Calculations on Cu2IrN6Re [R-3, rhombohedral] (at 4 gigapascals) with PBEsol yield a calculated band gap of 0.00 eV.